Calculated properties

We ran RPBE on r²SCAN geometries on Coᵢ diffusion in iridium monosilicide (IrSi) [Pnma] (axes b < a < c) (remark: not checked against measurements) and found that its migration energy along [010] is 2.12 eV, its activation energy for migration within the (100) plane is 2.50 eV, its Em (3D) is 2.50 eV and its dissolution energy of Co at the rate-limiting saddle point (reference: bulk cobalt) is 2.98 eV.
We ran DFT-r2SCAN on Fe migration by the vacancy mechanism in ScAl [Pm-3m] (on Al's site, paired with a vacancy of Al) (remark: not checked against measurements; the whole cell distorts, so it may depend on the cell's size; an upper bound; activation energies built on it missed their lab check) and found that its Em (3D) is 2.80 eV and its energy of the highest solute–vacancy exchange transition state above the lowest-energy solute–vacancy pair is 2.08 eV.
We ran optB86b-vdW on r²SCAN geometries on vacancy-mediated migration of antimony in iridium (Ir) [Fm3̄m] (on Ir's site, paired with a vacancy of Ir) (remark: not checked against measurements) and found that its Em (3D) is 2.62 eV, its energy of the highest solute–vacancy exchange transition state above the lowest-energy solute–vacancy pair is 0.72 eV and its impurity–vacancy binding energy (positive if attractive) is 0.61 eV.
When vacancy-mediated migration of gold in tungsten carbide (WC) [P6̄m2] (on W's site, paired with a vacancy of W) is calculated with RPBE on r²SCAN geometries (remark: not checked against measurements; activation energies built on it missed their lab check), the activation energy for migration within the (001) plane is 4.15 eV, the upper bound on the barrier to 3D long-range migration, Em is 4.52 eV and the energy of the highest solute–vacancy exchange transition state above the lowest-energy solute–vacancy pair is 2.98 eV.
We ran optB86b-vdW on r²SCAN geometries on Os migration by the vacancy mechanism in ZrN [Fm-3m] (on N's site, paired with a vacancy of N) (remark: not checked against measurements; activation energies built on it missed their lab check) and found that its Em (3D) is 3.21 eV and its energy of the highest solute–vacancy exchange transition state above the lowest-energy solute–vacancy pair is 1.99 eV.
We ran RPBE on r²SCAN geometries on vacancy-mediated migration of ruthenium in titanium disilicide (TiSi₂) [Cmcm] (on Ti's site, paired with a vacancy of Ti, axes a < c < b) (remark: not checked against measurements; an upper bound; activation energies built on it missed their lab check) and found that its migration energy along [100] is 4.01 eV, its upper bound on the migration barrier within the (010) plane is 4.45 eV and its energy of the highest solute–vacancy exchange transition state above the lowest-energy solute–vacancy pair is 3.32 eV.
When diffusion of the interstitial N along the coincidence interface of RuAl(110) with N-terminated TiN(111) (matched at 13:21 surface cells, rotated by 11.3°, TiN strained by 1.7% and -1.2%) is calculated with DFT-r2SCAN (remark: this method missed its lab check; an idealized interface), the migration energy along [001] is 1.93 eV, the migration energy along [11̄0] is 1.93 eV, the lowest-direction migration energy relative to bulk is -0.05 eV and the migration barrier in the easiest direction minus the bulk's, plus the segregation energy is -0.24 eV.
We ran PBEsol on r²SCAN geometries on vacancy-mediated migration of zirconium in hafnium carbide (HfC) [Fm3̄m] (on Hf's site, paired with a vacancy of Hf) (remark: not checked against measurements; a lower path may be missing; activation energies built on it missed their lab check) and found that its Em (3D) is 4.89 eV and its energy of the highest solute–vacancy exchange transition state above the lowest-energy solute–vacancy pair is 4.47 eV.
When diffusion of the Al vacancy along the coincidence interface of NiAl(110) with N-terminated wurtzite AlN(000-1) (matched at 8:11 surface cells, rotated by 12.4°, AlN strained by 3.7% and -2.7%) is calculated with RPBE (remark: the same calculation in r2SCAN missed its lab check; an idealized interface), the migration energy along [001] is 2.46 eV, the migration energy along [11̄0] is 2.52 eV, the lowest-direction migration energy relative to bulk is 0.81 eV and the migration barrier in the easiest direction minus the bulk's, plus the segregation energy is -0.69 eV.
We ran RPBE on diffusion of the interstitial F along the Σ3 (111)[1-10] symmetric tilt grain boundary in CsCl-type NiAl (remark: not checked against measurements; some host atoms leave their sites in the lowest form) and found that its migration energy along [11̄0] is 0.63 eV, its migration energy along [112̄] is 0.63 eV, its lowest-direction migration energy relative to bulk is 0.32 eV and its migration barrier in the easiest direction minus the bulk's, plus the segregation energy is -1.17 eV.
We ran RPBE on r²SCAN geometries on vacancy-mediated migration of manganese in niobium diboride (NbB₂) [P6/mmm] (on Nb's site, paired with a vacancy of Nb) (remark: not checked against measurements; an upper bound; activation energies built on it missed their lab check) and found that its activation energy for migration within the (001) plane is 5.06 eV, its upper bound on the barrier to 3D long-range migration, Em is 7.09 eV and its energy of the highest solute–vacancy exchange transition state above the lowest-energy solute–vacancy pair is 1.91 eV.
When diffusion of the pair of substitutional Mn and a vacancy on Ru sites in bulk CsCl-type RuAl is calculated with RPBE (remark: not checked against measurements), the energy barrier for migration is 2.16 eV.
When Osᵢ diffusion in dinickel silicide (Ni₂Si) [Pnma] (axes b < a < c) is calculated with optB86b-vdW on r²SCAN geometries (remark: not checked against measurements), the migration energy along [010] is 1.88 eV and the dissolution energy of Os at the rate-limiting saddle point (reference: bulk osmium) is 5.46 eV.
We ran DFT-PBEsol on diffusion of the O self-interstitial along the Σ13 (510)[001] symmetric tilt grain boundary in rock-salt MgO (charge 0) (remark: the same calculation in r2SCAN missed its lab check; not relaxed in its magnetic state; a lower path may exist) and found that its migration energy along [001] is 1.61 eV, its lowest-direction migration energy relative to bulk is 0.58 eV and its migration barrier in the easiest direction minus the bulk's, plus the segregation energy is -1.45 eV.
When Liᵢ diffusion in ditungsten carbide (W₂C) [P3̄1m] is calculated with optB86b-vdW on r²SCAN geometries (remark: not checked against measurements), the activation energy for migration within the (001) plane is 1.79 eV, the Em (3D) is 2.02 eV and the dissolution energy of Li at the rate-limiting saddle point (reference: bulk lithium) is 4.41 eV.
We ran DFT-PBEsol on diffusion of the pair of substitutional Si and a vacancy on Al sites along the (112)[1-10] symmetric tilt grain boundary in θ-CuAl2 (remark: not checked against measurements; the defect's lowest form includes an antisite, and might come apart; a lower path may exist) and found that its migration energy along [11̄0] is 1.51 eV, its migration energy along [111̄] is 1.40 eV, its lowest-direction migration energy relative to bulk is 0.62 eV and its migration barrier in the easiest direction minus the bulk's, plus the segregation energy is -0.66 eV.
When S migration by the interstitial mechanism in α-quartz GeO2 [P3121] (path: the lowest for long-range travel, charge +2) is calculated with DFT-HSE06 (remark: not checked against measurements), the diffusion energy barrier is 1.25 eV.
We ran HSE06 on r²SCAN geometries on vacancy-mediated migration of molybdenum in vanadium aluminum carbide (V₂AlC) [P6₃/mmc] (on Al's site, paired with a vacancy of Al) (remark: not checked against measurements; a hybrid on so coarse a k-mesh is unreliable in a metal; activation energies built on it missed their lab check) and found that its activation energy for migration within the (001) plane is 1.49 eV and its energy of the highest solute–vacancy exchange transition state above the lowest-energy solute–vacancy pair is 1.49 eV.
When vacancy-mediated migration of magnesium in zirconium (Zr) [P6₃/mmc] (on Zr's site, paired with a vacancy of Zr) is calculated with PBEsol on r²SCAN geometries (remark: not checked against measurements), the activation energy for migration within the (001) plane is 0.67 eV, the upper bound on the barrier to 3D long-range migration, Em is 0.67 eV, the energy of the highest solute–vacancy exchange transition state above the lowest-energy solute–vacancy pair is 0.69 eV and the impurity–vacancy binding energy (positive if attractive) is 0.03 eV.
When vacancy-mediated migration of iridium in trimolybdenum silicide (Mo₃Si) [Pm3̄n] (on Mo's site, paired with a vacancy of Mo) is calculated with PBEsol on r²SCAN geometries (remark: not checked against measurements; an upper bound; activation energies built on it missed their lab check), the migration energy along [010] is 2.99 eV, the upper bound on the barrier to 3D long-range migration, Em is 3.07 eV and the energy of the highest solute–vacancy exchange transition state above the lowest-energy solute–vacancy pair is 2.15 eV.
We ran DFT-r2SCAN on diffusion of the interstitial C along the coincidence interface of tetragonal MoSi2(110) with Ta-terminated WC-type TaN(0001) (matched at 4:9 surface cells, rotated by 0.1°, TaN strained by 2.8% and 2.5%) (remark: this method missed its lab check; an idealized interface) and found that its migration energy along [1̄11] is 2.01 eV, its in-plane hopping barrier perpendicular to [1̄11] is 2.18 eV, its lowest-direction migration energy relative to bulk is 1.49 eV and its migration barrier in the easiest direction minus the bulk's, plus the segregation energy is -2.62 eV.
When vacancy-mediated migration of antimony in niobium nitride (NbN) [P6̄m2] (on N's site, paired with a vacancy of N) is calculated with RPBE on r²SCAN geometries (remark: not checked against measurements; a structure wasn't relaxed in its final electronic state; activation energies built on it missed their lab check), the activation energy for migration within the (001) plane is 3.81 eV, the upper bound on the barrier to 3D long-range migration, Em is 4.64 eV and the energy of the highest solute–vacancy exchange transition state above the lowest-energy solute–vacancy pair is 3.81 eV.
We ran RPBE on Va_Ni-mediated Sn_Ni diffusion in nickel (Ni) [Fm3̄m] (path: the lowest for long-range travel) and found that its diffusion energy barrier is 1.19 eV.
We ran DFT-PBEsol on diffusion of the interstitial C along the Σ5 (310)[001] symmetric tilt grain boundary in fluorite CoSi2 (remark: not checked against measurements) and found that its migration energy along [001] is 1.60 eV and its migration energy along [13̄0] is 2.08 eV.